Calculated properties

When Y2GeTe4 [#12] is calculated with r²SCAN+rVV10, the calculated band gap is 0.96 eV.